Cmcm FeAl6(100) on I-42d AgInS2(101)
functional: r2SCAN+rVV10
remark: this method failed a lab check: work of separation
W$_{sep}$: 1.40 J/m²

Im-3m Li(111)/Fm-3m NiSi$_{2}$(111)
functional: r2SCAN+rVV10
W$_{sep}$: 2.21 J/m²
shortest nearest-neighbour distance across the interface: 2.43 Å
Φ(Li) − Φ(NiSi$_{2}$): -1.77 eV

Pbcn W2C(101) on Pm-3m Sc3InN(110)
functional: r2SCAN+rVV10
W$_{sep}$: 3.80 J/m²
shortest nearest-neighbour distance across the interface: 2.21 Å
Φ(W$_{2}$C) − Φ(Sc$_{3}$InN): 1.41 eV

Pm-3m CuAu$_{3}$(111)/R-3m Th$_{3}$N$_{4}$(0001)
functional: r2SCAN+rVV10
remark: this method failed a lab check: work of separation
W$_{sep}$: 1.37 J/m²